monoclinic Sb$_{4}$S$_{2}$SeTe$_{3}$ (#8); GW (G0W0@r²SCAN); theoretical direct gap E$_{g}$,dir 0.717 eV
CdIn2GeAs4 (I-42m), (100) surface, 9.0 Å film; HSE06 hybrid DFT; theoretical direct gap E$_{g}$,dir 0.947 eV
tetragonal TaAsO$_{5}$ (100) (#85), thickness t = 10.0 Å; r²SCAN+D3(BJ); theoretical direct gap E$_{g}$,dir 2.986 eV
orthorhombic Ga$_{5}$N$_{2}$P$_{2}$As (#44); HSE06 hybrid DFT; theoretical direct gap E$_{g}$,dir 1.262 eV
monoclinic InGa$_{2}$BAs$_{4}$ (010) (#8), thickness t = 9.8 Å; HSE03; theoretical direct gap E$_{g}$,dir 1.290 eV
orthorhombic Cu$_{2}$GeS$_{2}$Te (#44); HSE06 hybrid DFT; theoretical direct gap E$_{g}$,dir 1.248 eV; harmonic mean of the directional hole effective masses 0.295 mₑ
orthorhombic Ca$_{2}$MgAsSb (100) (#36), thickness t = 4.4 Å; HSE12s+SOC; theoretical direct gap E$_{g}$,dir 0.864 eV
monoclinic BaTiO$_{3}$ (100) (#12), thickness t = 12.9 Å; HISS; theoretical direct gap E$_{g}$,dir 5.737 eV [expt.: bulk BaTiO3 (tetragonal, P4mm): smallest direct gap = 3.05 eV (single crystal, 298 K, from k^2 extrapolation, optical absorption edge)]